First-principles data

Crystal; Symmetry; System; Functional; O vibrational energy ħω (lowest of three modes, frozen host lattice) [meV]; O vibrational energy ħω (middle of three modes, frozen host lattice) [meV]; Highest vibrational mode energy ħω of O (host atoms fixed) [meV]
Ti2CN; I41/amd, no. 141; bound O–vacancy pair, with the vacancy on the Ti site,, O next to 5 Ti, host C displaced off the lattice sites; DFT-r2SCAN; 48; 48; 52